{"compound": "BaPd5Au7", "space_group": "Imm2", "method": "LDA", "remark": "doubtful: it includes the strain energy of another functional's geometry", "formation energy from the elements [eV/atom]": -0.2}
{"compound": "Rb4NaAgLi2Te4", "space_group": "I-42m", "method": "PBEsol", "low-frequency dielectric constant": 9}
{"compound": "SrAuCuGe2", "space_group": "I-4m2", "system": "(100) surface, 6.5 Å film", "method": "HSE06", "remark": "doubtful: it includes the strain energy of another functional's geometry", "surface energy γ [J m-2]": 0.9}
{"compound": "Ni3In4 (110)", "space_group": "No. 12", "system": "slab thickness = 11.6 Å", "method": "HISS", "workfunction [eV]": 4.1}
{"compound": "Cd4HgS5 (010)", "space_group": "No. 44", "system": "slab thickness = 10.3 Å", "method": "MS2", "E_vac − E_CBM [eV]": 4.5}
{"compound": "La2Cu3AuAs4", "space_group": "No. 115", "system": "neutral La-site vacancy, pure-element reservoirs, 40-atom supercell", "method": "PET-OMAD-S (machine-learned potential)", "formation energy [eV]": 3.3}
{"compound": "Y3Zr3TaN8", "space_group": "No. 166", "system": "Pb dopant on a Zr site, on 1 of 12 sublattice sites", "method": "optB88-vdW", "DOS within ~0.4 eV of EF [states/eV per atom]": 0.181}
{"compound": "CsRbHgF6", "space_group": "No. 156", "system": "neutral O in an interstitial position, pure-element reservoirs, 27-atom supercell", "method": "r²SCAN", "formation energy [eV]": 1.6}
{"compound": "Hf2TiGa2 (100)", "space_group": "No. 127", "system": "slab thickness = 10.4 Å", "method": "HSE06", "remark": "doubtful: it includes the strain energy of another functional's geometry", "surface energy γ [J m-2]": 2.3}
{"compound": "Cd2SnBr6", "space_group": "No. 12", "system": "In dopant on a Cd site, on 1 of 8 sublattice sites", "method": "HSE06+D3(BJ)", "calculated largest spacing between adjacent energy levels near the Fermi level [eV]": 1.094, "calculated highest occupied to lowest unoccupied eigenvalue gap [eV]": 0.929, "total spin moment per cell [Bohr magnetons]": 1, "largest atomic spin magnetic moment [Bohr magnetons]": 0.393}
{"compound": "Rb2NaAlH6", "space_group": "Fm-3m", "system": "Sn substituting for Al, 1 in 4", "method": "LDA (VWN)", "remark": "doubtful", "total spin moment per cell [Bohr magnetons]": 0.000, "largest atomic spin magnetic moment [Bohr magnetons]": 0.000}
{"compound": "Al6C3N2", "space_group": "No. 166", "system": "As dopant on an Al site (next to 3 C), on 1 of 18 sublattice sites", "method": "r²SCAN", "remark": "doubtful: the moment doesn't fit the electron count, so bands are partly filled on this k-mesh", "total spin moment per cell [Bohr magnetons]": 0.688, "largest atomic spin magnetic moment [Bohr magnetons]": 0.037}
{"compound": "NaCuZrTe3", "space_group": "Pnma", "system": "(100) surface, 7.4 Å film", "method": "HISS", "calculated E_gap [eV]": 0.7}
{"compound": "BiSeI", "space_group": "No. 11", "system": "freestanding sheet, 3 monolayers", "method": "r²SCAN+D3(BJ)", "cleaving energy [J m-2]": 0.2}
{"compound": "FeCoRh2As4", "space_group": "No. 9", "method": "PET-OMat-S (machine-learned potential)", "average volume per atom [Å3/atom]": 15}
{"compound": "LiSH", "space_group": "No. 40", "method": "HSE06", "calculated E_gap [eV]": 4.7}
{"compound": "NaBaAgSnSe4", "space_group": "I-4", "method": "PET-MAD-S 1.6 (machine-learned potential)", "average volume per atom [Å3/atom]": 29}
{"compound": "Nb2Cr3Co", "space_group": "No. 166", "system": "neutral Co on the Nb site, pure-element reservoirs, 24-atom supercell", "method": "PBEsol", "formation energy [eV]": 0.9}
{"compound": "Ca2Pt2GaSn3 (010)", "space_group": "No. 8", "system": "slab thickness = 10.9 Å", "method": "PBEsol", "mean NN distance [angstrom]": 2.727, "distance between the top and bottom atomic planes of the slab [angstrom]": 9.209, "shortest nearest-neighbor distance [angstrom]": 2.490}
{"compound": "La6OsI10", "space_group": "No. 2", "system": "neutral La-site vacancy (site 2 of 3), pure-element reservoirs, 34-atom supercell", "method": "r²SCAN", "formation energy [eV]": 2.4}
{"compound": "RbAg3Te2 (110)", "space_group": "No. 12", "system": "slab thickness = 13.0 Å", "method": "PBEsol", "E_vac − E_VBM [eV]": 4.0}
{"compound": "Rb2CuAuCl6 (100)", "space_group": "No. 139", "system": "slab thickness = 10.5 Å", "method": "HSE06", "surface energy γ [J m-2]": 0.1}
{"compound": "Cu2O", "space_group": "Cmcm", "system": "(100) surface, 5.5 Å film", "method": "PBEsol", "E_vac − E_CBM [eV]": 4.5, "expt.": "Cu2O (cuprite, Pn-3m): electron affinity 3.1 eV (300 K, approximate value)"}
{"compound": "VFe2Pd6", "space_group": "No. 69", "method": "r²SCAN", "remark": "doubtful", "formation energy from the elements [eV/atom]": -0.2}